Calculated properties

monoclinic C30H34O8 (space group C2, #5); r2SCAN+rVV10 shifted to the HSE06 gap; onset of direct absorption at 1 per μm 5.46 eV; theoretical onset above band gap 0.05 eV; onset of direct absorption at 10 per μm 5.51 eV; direct absorption at 589 nm 0.00 per μm; efficiency of an ideal solar cell 0.5 μm thick by direct absorption 0.0 %
orthorhombic Ra2La2Mn4O11 (space group Cmmm, #65); r2SCAN+U; mean Bader basin volume (Ra) 23.8 Å³; mean Bader basin volume (La) 17.2 Å³; mean Bader basin volume (Mn) 8.5 Å³; mean Bader basin volume (O) 12.4 Å³
tetragonal CaSc4Rh5 (space group P4/mmm, #123); DFT-r2SCAN; permittivity at 633 nm (ε1) -7.2; permittivity at 633 nm (ε2) 11
Zr2Ni9Ga (space group P4/mmm); DFT-r2SCAN; plasma frequency 2.16 eV; rms Fermi velocity 2.23 ×10⁵ m/s; resistivity times mean free path 33.4 ×10⁻¹⁶ Ω m²; lowest plasma frequency 1.95 eV; highest plasma frequency 2.26 eV; resistivity times mean free path along best axis 30.3 ×10⁻¹⁶ Ω m²
monoclinic Au2SnTe (space group P21/m, #11); r2SCAN+rVV10; mean Bader basin volume (Au) 23.5 Å³; mean Bader basin volume (Sn) 20.6 Å³; mean Bader basin volume (Te) 27.5 Å³
Y3Rh9Sn3Ge2 (space group P-62m); DFT-r2SCAN; quadrupole coupling size (Ge) 20.9 MHz; highest NQR line (Ge) 3.48 MHz
monoclinic AgRu(PO4)2 (space group C2/m, #12); DFT-r2SCAN; bulk modulus 52 GPa
Mg2CoIr5B2 (space group P4/mbm), 193Ir Mössbauer spectrum; DFT-r2SCAN; mean isomer shift against Ir metal -0.24 mm/s
Cu2MgSiTeSe3 (space group Cm); r2SCAN shifted to the HSE06 gap; theoretical onset above band gap 0.15 eV; onset of direct absorption at 10 per μm 2.76 eV; direct absorption at 589 nm 2.6 per μm; efficiency of an ideal solar cell 0.5 μm thick by direct absorption 22.8 %
WAlGe (space group Fdd2); DFT-r2SCAN; absorption of a small sphere in water (400 to 700 nm) 7.9 μm²/μm³; absorption of a small sphere in water (700 to 1350 nm) 2.3 μm²/μm³
tetragonal Sr2FeSnO6 (space group P4/mmm, #123); DFT-HSE06; theoretical gap of one spin 2.19 eV
monoclinic KAl(SO4)2 (space group C2/m, #12); DFT-r2SCAN; energy above hull 0.0 meV/atom; cohesive energy 4.82 eV/atom; density 2.74 g/cm³; vs lab value: KAl(SO4)2 (anhydrous alum, trigonal P321): density 2.796 g/cm³
AgCuInF6 (space group C2/c); r2SCAN+U; electrons per atom (filled shells, In 5p) 0.5; band centre from the valence band top (filled shells, In 5p) -5.20 eV; electrons per atom (filled shells, F 2p) 5.6; band centre from the valence band top (filled shells, F 2p) -4.34 eV
tetragonal TiPd6Sn (space group P4/mmm, #123); DFT-r2SCAN; volume 15.4 Å³/atom
monoclinic Sr3Pd3Al (space group C2/m, #12); DFT-r2SCAN; field gradient Vzz (Al) 0.46 ×10²¹ V/m²; field gradient's asymmetry (Al) 0.98; quadrupole coupling size (Al) 1.63 MHz; highest NQR line (Al) 0.432 MHz
tetragonal WMo4Si3 (space group I4/mcm, #140); DFT-r2SCAN; resistivity times mean free path along worst axis 19.2 ×10⁻¹⁶ Ω m²
triclinic C10H12ClNO (space group P-1, #2); r2SCAN+rVV10 shifted to the HSE06 gap; onset of direct absorption at 1 per μm 4.68 eV; theoretical onset above band gap 0.27 eV; onset of direct absorption at 10 per μm 4.77 eV; direct absorption at 589 nm 0.00 per μm; efficiency of an ideal solar cell 0.5 μm thick by direct absorption 0.0 %
trigonal Ga2VBr2Cl6 (space group P-3, #147); r2SCAN+U+rVV10; Curie Weiss temperature -5.1 K
monoclinic In2Sn3S7 (space group P21/m, #11); r2SCAN with spin–orbit coupling; valence spin splitting 0.00 meV; valence spin splitting coefficient α 0.00 eV Å; conduction spin splitting 0.00 meV; conduction spin splitting coefficient α 0.00 eV Å
Sr3CaPo4 (space group Cmmm); r2SCAN+rVV10 shifted to the HSE06 gap; refractive index at long wavelengths 2.51; electronic permittivity 6.31; refractive index at 589 nm 2.76; birefringence at long wavelengths 0.001; birefringence at 589 nm 0.002; onset of direct absorption at 1 per μm 2.68 eV
tetragonal Sr2CrTaO6 (space group I4/m, #87); r2SCAN+U; density 6.83 g/cm³
tetragonal W2NiB2 (space group P4/mbm, #127); DFT-r2SCAN; states at Fermi level with spin-orbit coupling 0.35 per eV per atom; cohesive energy with spin-orbit coupling 6.78 eV/atom
Li2CuUS4 (space group P2/m); DFT-HSE06; theoretical band gap 0.55 eV
tetragonal SrCa2BN3 (space group P4/mmm, #123); DFT-r2SCAN; mean Bader charge (Sr) 1.43 e; mean Bader charge (Ca) 1.45 e; mean Bader charge (B) 2.08 e; mean Bader charge (N) -2.14 e
orthorhombic TmCoGe2 (space group Cmcm, #63); DFT-r2SCAN; permittivity at 633 nm (ε1) 2.2; permittivity at 633 nm (ε2) 11
orthorhombic ordered TlOBr0.5Cl0.5 (space group Pmm2, #25); r2SCAN+rVV10; electron mass within layers 0.23 m_e; electron density of states mass 0.24 m_e; effective density of conduction states at 300 K 3e+18 per cm³; distance to the next conduction band 2.34 eV; hole mass 2.0 m_e; hole mass within layers 1.4 m_e
LaCu6Si2 (space group P4/mmm); DFT-r2SCAN; shear modulus 60.2 GPa; Young's modulus 156 GPa; Poisson ratio 0.29; density 7.28 g/cm³; hydrostatic bulk modulus 124 GPa; universal anisotropy index 0.70
tetragonal IrTaO4 (space group I41md, #109); DFT-r2SCAN; elastic constant (C11) 554 GPa; elastic constant (C12) 35.7 GPa; elastic constant (C13) 213 GPa; elastic constant (C33) 356 GPa; elastic constant (C44) 88.7 GPa; elastic constant (C66) 28.6 GPa
InCrO3 (space group R-3); r2SCAN+U; net moment 0.60 μB/atom
hexagonal Tm2Ni12P7 (space group P-6, #174); DFT-r2SCAN; states at the Fermi level per eV per atom of its element (Tm 5d) 0.39; states at the Fermi level per eV per atom of its element (Ni 3d) 0.55; states at the Fermi level per eV per atom of its element (P 3p) 0.28
Y2Pd6Sn (space group P-3m1); DFT-r2SCAN; interband ε2 (0.5 eV) 67; interband ε2 (0.75 eV) 42; interband ε2 (1 eV) 24; interband ε2 (1.25 eV) 19; interband ε2 (1.5 eV) 21; interband ε2 (2 eV) 21
tetragonal MgZr3N4 (space group I4/mmm, #139); DFT-r2SCAN; wavelength (dip in reflectance) 480 nm; reflectance (dip in reflectance) 12 %